First-principles data

When Mo8 Nb1 W3 (#65) is calculated with HISS, the mean density of states in a window of roughly ±0.4 eV centred on EF is 0.372 states/eV per atom.